PBEsol on rescaled r2SCAN geometries run on TaN [Fm-3m], freestanding 1.1 nm thick membrane with (100) surface orientation, made, 5 atomic layers (remark: not checked against measurements) finished: energy ΔE above the bulk crystalline phase (T = 0 K) = 0.169 eV/atom, surface excess energy based on nominal area at 0 K = 1.41 J m-2